1. Cd2Zn2STe3 (Amm2): r2SCAN average volume per atom 29.3 Å³/atom
2. YNiHgGe2 (No. 119): optB86b-vdW average volume per atom 18.9 Å³/atom
3. Cs3H2F (No. 164): PBEsol average volume per atom 28.8 Å³/atom
4. Ba2SrCa (No. 216): MACE-MPA-0 (machine-learned potential) average volume per atom 55.1 Å³/atom